First-principles data

Formula & Symmetry & Functional & Formation energy [eV per atom] \\
\hline
monoclinic In3B2As4Sb & Cm & PET-MAD-S 1.6 (machine-learned potential) & -0.02 \\